Calculations on Ba$_{\mathrm{In}}$ in c-In$_2$O$_3$ (S$_6$ site of the In sublattice, net charge -1) with PBEsol (remark: rough, as an atom is too loosely held to be harmonic) yield an on-site spring constant k$_{min}$ of barium in the most compliant direction of 4.6 eV/Å², an on-site IFC of Ba (intermediate axis) of 13.5 eV/Å² and a maximum principal value of the onsite force-constant tensor Φ$_{ii}$ of the barium atom of 13.5 eV/Å². Calculations on the reaction IrCl3* → IrCl2* + Cl* on Si-terminated IrSi(011) (axes b < a < c) precovered with 7.6 Si per nm² (1.57 nm² cell) with harmonic transition-state theory on optB88-vdW//rev-vdW-DF2 (remark: the same calculation in rev-vdW-DF2 missed its lab check on clean surfaces' barriers; no saddle, as the path falls straight to the products; may be too fast, as any rise to the separated fragments isn't counted) yield a reactive sticking coefficient at 300 °C (log10) of 0.0. Calculations on CHCNH$_2$ on the Al/Cu-terminated (101) facet of the θ phase of CuAl$_2$ with detailed balance with unit sticking on rev-vdW-DF2 (remark: this method missed its lab check on binding energies) yield a log10 of the desorption rate constant in s⁻¹ at 200 °C of -7.9, a log10 of the desorption rate constant in s⁻¹ at 300 °C of -3.4 and a log10 of the desorption rate constant in s⁻¹ at 400 °C of -0.3. With DD-PBE0 on HSE06 geometries, we obtain for the Sn$_{\mathrm{Si}}$–Te$_{\mathrm{Si}}$ center in diamond cubic Si (space group Fd-3m) (charge +1, spin 1/2, about C3v symmetry, nucleus: Te with 3 Si at 2.62 to 2.63 Å and 1 Sn at 2.83 Å, part of the defect, 2.62 Å from the atom with the most spin) (remark: probably depends on the cell's size) an atomic spin population (Voronoi partitioning) of 0.021 electrons.